Simulation summary

DFT (r2SCAN) gives the (010) face of Fe5Ni (space group C2/m) (film 14.6 angstroms in thickness) (remark: not the ground state) a net magnetic moment μ of 2.4 μ_B/atom.